DFT results

Al$_2$CuRh$_4$Mn in P4/mmm / r2SCAN / energy of formation: -0.72 eV/atom